Computed values

According to PET-OMat-S (machine-learned potential), MgLaCu2Al (I-4m2) has a VRH shear modulus G of 16.98 GPa, a VRH Young's modulus of 46.96 GPa, an elastic stiffness coefficient c11 of 75.55 GPa, an elastic stiffness coefficient c12 of 64.69 GPa, an elastic stiffness coefficient c13 of 58.16 GPa and an elastic stiffness coefficient c33 of 88.57 GPa.

According to DFT (PBEsol), Cu2MgSiSeSTe2 (Cm) has a VRH shear modulus G of 22.92 GPa, a VRH Young's modulus of 61.13 GPa, a maximum phonon frequency at Γ (simulation cell) of 428.9 cm^-1, an alloy formation enthalpy from the Fmm2 parent compounds Cu2MgSiSe2Te2 and Cu2MgSiS2Te2 of -0.875 meV atom⁻¹, a Poisson's ratio from the Hill-averaged bulk and shear moduli of 0.334 and a longitudinal sound velocity v_l (polycrystalline) of 4.341 km s⁻¹.

At the PET-OMat-S (machine-learned potential) level, Mg4SSe2Te (P-4m2) shows a VRH shear modulus G of 15.70 GPa, a VRH Young's modulus of 42.04 GPa, an elastic stiffness coefficient c11 of 69.80 GPa, an elastic stiffness coefficient c12 of 25.62 GPa, an elastic stiffness coefficient c13 of 36.62 GPa and an elastic stiffness coefficient c33 of 54.23 GPa.

At the DFT (PBEsol) level, ScPdSn (P63mc) shows a VRH shear modulus G of 35.07 GPa, a VRH Young's modulus of 93.92 GPa, an elastic stiffness coefficient c11 of 193.5 GPa, an elastic stiffness coefficient c12 of 126.4 GPa, an elastic stiffness coefficient c13 of 74.65 GPa and an elastic stiffness coefficient c33 of 81.72 GPa.

At the MACE-MPA-0 (machine-learned potential) level, AcCuTeO6 (P312) shows a VRH shear modulus G of 39.94 GPa, a VRH Young's modulus of 107.0 GPa, an elastic stiffness coefficient c11 of 187.0 GPa, an elastic stiffness coefficient c12 of 97.94 GPa, an elastic stiffness coefficient c13 of 72.87 GPa and an elastic stiffness coefficient c33 of 153.8 GPa.

At the PET-OMat-S (machine-learned potential) level, La3YSb2Se2 (Pm) shows a VRH shear modulus G of 30.32 GPa, a VRH Young's modulus of 78.01 GPa, a maximum phonon frequency at Γ (simulation cell) of 163.1 cm^-1, an alloy formation enthalpy from the R-3m parent compounds La2SbSe and Y2SbSe of 6.821 meV atom⁻¹, a Poisson's ratio from the Hill-averaged bulk and shear moduli of 0.286 and a longitudinal sound velocity v_l (polycrystalline) of 4.049 km s⁻¹.

At the SevenNet-0 (machine-learned potential) level, NiSn2 (Fm-3m) shows a VRH shear modulus G of 18.50 GPa, a VRH Young's modulus of 51.41 GPa, an elastic stiffness coefficient c11 of 113.4 GPa, an elastic stiffness coefficient c12 of 59.31 GPa, an elastic stiffness coefficient c44 of 14.29 GPa and a Poisson's ratio from the Hill-averaged bulk and shear moduli of 0.389.

According to PET-OMat-S (machine-learned potential), MnFeSi8 (Cmmm) has a VRH shear modulus G of 53.02 GPa, a VRH Young's modulus of 139.5 GPa, a maximum phonon frequency at Γ (simulation cell) of 413.5 cm^-1, an alloy formation enthalpy from the I4/mmm parent compounds FeSi4 and MnSi4 of 0.782 meV atom⁻¹, a Poisson's ratio from the Hill-averaged bulk and shear moduli of 0.316 and a longitudinal sound velocity v_l (polycrystalline) of 7.163 km s⁻¹.

According to PET-OMat-S+D3(BJ) (machine-learned potential), Ba2TlInSb2 (Cm) has a VRH shear modulus G of 15.54 GPa, a VRH Young's modulus of 39.65 GPa, a maximum phonon frequency at Γ (simulation cell) of 139.6 cm^-1, an alloy formation enthalpy from the P63mc parent compounds BaTlSb and BaInSb of 4.993 meV atom⁻¹, a Poisson's ratio from the Hill-averaged bulk and shear moduli of 0.276 and a longitudinal sound velocity v_l (polycrystalline) of 2.857 km s⁻¹.

At the DFT (PBEsol) level, CsSiH2 (C2) shows a VRH shear modulus G of 2.36 GPa, a VRH Young's modulus of 6.50 GPa, a maximum phonon frequency at Γ (simulation cell) of 1876 cm^-1, a Poisson's ratio from the Hill-averaged bulk and shear moduli of 0.377, a longitudinal sound velocity v_l (polycrystalline) of 2.143 km s⁻¹ and a shear sound speed (polycrystalline) of 0.951 km s⁻¹.

According to MACE-MPA-0 (machine-learned potential), InGaNAs (R3m) has a VRH shear modulus G of 23.53 GPa, a VRH Young's modulus of 63.82 GPa, an elastic stiffness coefficient c11 of 100.8 GPa, an elastic stiffness coefficient c12 of 56.86 GPa, an elastic stiffness coefficient c13 of 54.18 GPa and an elastic stiffness coefficient c33 of 138.1 GPa.

According to SevenNet-0 (machine-learned potential), Ta3NbCo4Si4 (P-43m) has a VRH shear modulus G of 44.94 GPa, a VRH Young's modulus of 125.9 GPa, a maximum phonon frequency at Γ (simulation cell) of 321.7 cm^-1, an alloy formation enthalpy from the F-43m parent compounds NbCoSi and TaCoSi of -2.722 meV atom⁻¹, a Poisson's ratio from the Hill-averaged bulk and shear moduli of 0.400 and a longitudinal sound velocity v_l (polycrystalline) of 5.438 km s⁻¹.